Calculated properties

collision-limit rate theory on CCSD(T)//ωB97X-D3(BJ) run on protolytic elimination of HF from Zr(NH2)F3 + NH3 to form Zr(NH2)2F2 in the gas phase (remark: the same calculation in ωB97M-V missed its lab check on rates; no saddle was found, and the real rate may be far lower) finished: log10 of an upper bound on the rate constant in cm³ molecule⁻¹ s⁻¹ (100 °C, high-pressure limit) = -24.8, log10 of an upper bound on the rate constant in cm³ molecule⁻¹ s⁻¹ (200 °C, high-pressure limit) = -21.5, log10 of an upper bound on the rate constant in cm³ molecule⁻¹ s⁻¹ (300 °C, high-pressure limit) = -19.3, log10 of an upper bound on the rate constant in cm³ molecule⁻¹ s⁻¹ (400 °C, high-pressure limit) = -17.7
collision theory for hard spheres 5 Å across run on gas-phase ligand exchange between ScBr3 and TiCl4 to form ScBr2Cl and TiBrCl3 (remark: not checked against measurements; no saddle was found, and the real rate may be far lower) finished: log10 of an upper bound on the rate constant in cm³ molecule⁻¹ s⁻¹ (100 °C, high-pressure limit) = -9.7, log10 of an upper bound on the rate constant in cm³ molecule⁻¹ s⁻¹ (200 °C, high-pressure limit) = -9.7, log10 of an upper bound on the rate constant in cm³ molecule⁻¹ s⁻¹ (300 °C, high-pressure limit) = -9.6, log10 of an upper bound on the rate constant in cm³ molecule⁻¹ s⁻¹ (400 °C, high-pressure limit) = -9.6